DFT results

* orthorhombic SbS (Pbcn): r2SCAN+D4 G 16 GPa, Young's modulus 38 GPa
* tetragonal Ag2MgGeTe4 (I-42m): r2SCAN+rVV10 G 13 GPa, Young's modulus 36 GPa
* trigonal PdAl35N36 (P3m1): DFT (r2SCAN) G 127 GPa, Young's modulus 316 GPa
* orthorhombic BaCa2Pt (Cmcm): r2SCAN+rVV10 G 12 GPa, Young's modulus 31 GPa